Q: What does DD-PBE0 on HSE06 geometries give for a complex of a Si dopant on a B site and the N vacancy in c-BN (charge +1, spin 1/2, about Cs symmetry, nucleus: B with 4 N at 1.55 to 1.56 Å, 2.47 Å from the atom with the most spin, mean of 2 alike)?
A: The ¹¹B Fermi contact term A<sub>iso</sub> is 11.4 MHz, the ¹¹B anisotropic hyperfine constant b (A∥ = a + 2b) is 1.77 MHz, the ¹¹B quadrupolar coupling constant C<sub>Q</sub> is -0.15 MHz and the spin density integrated over the atom's Voronoi cell is 0.014 electrons.